{"formula": "Mg₂IrH₂", "sg": "Cmcm", "xc": "isotropic Eliashberg theory in r²SCAN", "superconducting temperature by isotropic Eliashberg theory in r2SCAN [K]": 0.0}
{"formula": "HfRhGe", "sg": "P6̄2m", "xc": "isotropic Eliashberg theory in r²SCAN", "superconducting temperature by isotropic Eliashberg theory in r2SCAN [K]": 3.2}
{"formula": "AgCdAl₈", "sg": "P3m1", "xc": "isotropic Eliashberg theory in r²SCAN", "superconducting temperature by isotropic Eliashberg theory in r2SCAN [K]": 0.5}
{"formula": "ZrTc₂", "sg": "Fd3̄m", "expt.": "ZrTc2 (C14, P63/mmc): superconducting temperature = 7.6 K", "xc": "isotropic Eliashberg theory in r²SCAN", "superconducting temperature by isotropic Eliashberg theory in r2SCAN [K]": 20.2}
{"formula": "BaIr2H7", "sg": "Cmmm", "xc": "isotropic Eliashberg theory in r²SCAN", "superconducting temperature by isotropic Eliashberg theory in r2SCAN [K]": 1.4}
{"formula": "Li₂PdGe", "sg": "F4̄3m", "xc": "isotropic Eliashberg theory in r²SCAN", "superconducting temperature by isotropic Eliashberg theory in r2SCAN [K]": 1.1}
{"formula": "NbGa₂Al", "sg": "I4/mmm", "xc": "isotropic Eliashberg theory in r²SCAN", "superconducting temperature by isotropic Eliashberg theory in r2SCAN [K]": 0.0}
{"formula": "Tc₂RhSi₂", "sg": "I4/mmm", "xc": "isotropic Eliashberg theory in r²SCAN", "superconducting temperature by isotropic Eliashberg theory in r2SCAN [K]": 7.6}